Calculated properties

amorphous In-Ga mixed oxide with a molar In-to-Ga ratio of 1:5, O atom (bonded to 1 In and 2 Ga; 2.75 Å from the defect) at interstitial H (charge -1; as a hydroxyl; nearest metals Ga at 2.6 Å, Ga at 2.7 Å, Ga at 2.8 Å, Ga at 2.9 Å and Ga at 3.0 Å) by r2SCAN (remark: not checked against measurements; a learned potential made the glass; metals trap two of the electrons, and in HSE06 such forms are almost never as stable as charge +1; includes a lasting rearrangement of the glass; without the cell's charged background, about 0.2 eV higher per unit of positive charge; with the core hole its sign may differ) → initial-state contribution to the O 1s binding energy shift from the average over O atoms in the defect-free film -0.19 eV, change in the atom's initial-state O 1s binding energy on introducing the defect -0.40 eV
amorphous Ga2O3, O atom (of a hydroxyl; neighbours Ga at 1.87 Å (which has 4 O), Ga at 1.96 Å (5 O); H at 0.986 Å; 0.99 Å from the defect) at interstitial H (charge -1; as a hydroxyl; nearest metals Ga at 2.5 Å, Ga at 2.5 Å, Ga at 2.7 Å, Ga at 2.9 Å and Ga at 3.1 Å) by r2SCAN (remark: not checked against measurements; a learned potential made the glass; metals trap two of the electrons; without the cell's charged background, about 0.2 eV higher per unit of positive charge; with the core hole its sign may differ) → initial-state contribution to the O 1s binding energy shift from the average over O atoms in the defect-free film 0.91 eV, change in the atom's initial-state O 1s binding energy on introducing the defect 1.45 eV